Formula  Space group  Case  Theory  Lowest zone-center optical phonon frequency (negative if imaginary) [cm^-1]
AlN  F-43m, No. 216  -2% biaxial strain in the (111) plane  r2SCAN  684.2